Task: estimate the r²SCAN result for CoPdNi2Ge2Si2 (space group Pm) (1 + 1 superlattice) (remark: doubtful: it includes the strain energy of another functional's geometry).
Answer: energy of formation -0.4 eV per atom

Task: estimate the LDA result for calcite-type ScBO3 (space group R-3c) (remark: doubtful: it includes the strain energy of another functional's geometry).
Answer: energy of formation -3.3 eV per atom

Task: estimate the LDA result for Co2NiPdGeSi3 (space group Pm) (1 + 1 superlattice).
Answer: energy of formation -0.6 eV per atom

Task: estimate the GGA-PBE result for Ta2CN (space group Pmm2).
Answer: energy of formation -0.7 eV per atom

Task: estimate the GGA-PBE result for HfZrTi2Si2Ge2 (space group Pm) (2 + 2 superlattice).
Answer: energy of formation -0.7 eV per atom

Task: estimate the GGA-PBE result for Zn4S2TeSe (space group P-4m2) (3 + 3 superlattice) (remark: doubtful: it includes the strain energy of another functional's geometry).
Answer: energy of formation -0.7 eV per atom

Q: What does PET-OMat-S (machine-learned potential) give for Cd2SSe (space group P63mc)?
A: The energy of formation is -0.6 eV per atom.

Q: What does PET-MAD-S 1.6 (machine-learned potential) give for MoWB8 (space group Pmmm) (1 + 1 superlattice)?
A: The energy of formation is -0.2 eV per atom.